Simulation summary

## C$_{2}$H$_{6}$ adsorbed on the amorphous HfO$_{2}$ surface carrying 6.7 OH per square nanometre, coverage 0.84 per nm², intact
HSE06-D3//r2SCAN+rVV10 results
remark: not checked against measurements; one small patch, and a learned potential made the glass
adsorption energy, negative when adsorption is favourable: -0.52 eV

## SiCl$_{4}$ on fluorinated m-ZrO$_{2}$($\bar{1}$11), surface F density 18.0 × 10¹⁴ cm⁻², coverage 0.75 per nm², intact
RPBE-D3//r2SCAN+rVV10 results
remark: not checked against measurements; the surface is metastable, as it has a lower form
adsorption energy, negative when adsorption is favourable: -0.37 eV

## BH$_{3}$ on clean CoSi$_{2}$(111) with a Si-Co-Si trilayer termination, coverage 0.91 per nm², intact
RPBE results
remark: not checked against measurements; counts from the monomer, though the vapour can be largely dimers
adsorption energy, negative when adsorption is favourable: -1.10 eV

## SiF2 adsorbed on fluorinated α-Al2O3(0001), with 15.3 bridging F per nm², coverage 0.73 per nm², intact
r2SCAN+rVV10 results
remark: not checked against measurements
adsorption energy, negative when adsorption is favourable: -0.25 eV

## Ru(EtCp)2 adsorbed on bare Ti(0001), coverage 0.84 per nm², intact
rev-vdW-DF2 results
remark: the same calculation in r2SCAN+rVV10 missed its lab check; the program warned about an electronic state; partly dissociated, with a bond stretched by over 18%; at best metastable, as a reacted form is lower in r2SCAN+rVV10
adsorption energy, negative when adsorption is favourable: -4.26 eV

## CF$_{3}$COOH on an otherwise clean Ru(0001) surface, coverage 0.99 per nm², intact
vdW-DF2 results
remark: the same calculation in r2SCAN+rVV10 missed its lab check
adsorption energy, negative when adsorption is favourable: -0.60 eV

## Ni(CO)$_{4}$ adsorbed on the H-precovered (2.6 nm⁻²), Ni/Si-terminated NiSi(111) surface, 1.16 nm² cell
RPBE//rev-vdW-DF2 results
remark: the same calculation in rev-vdW-DF2 missed its lab check on clean surfaces; an adsorbed state may be short-lived
surface binding energy of the adsorbate, E$_{b}$ (negative if bound): 0.52 eV
change in adsorption energy relative to the clean surface (positive = weaker binding): 0.02 eV

## BuSH adsorbed on α-quartz SiO2(0001) with 9.7 geminal silanols per nm², coverage 0.70 per nm², intact
ωB97M-V//r2SCAN+rVV10 results
remark: the same calculation in r2SCAN+rVV10 missed its lab check
adsorption energy, negative when adsorption is favourable: -0.46 eV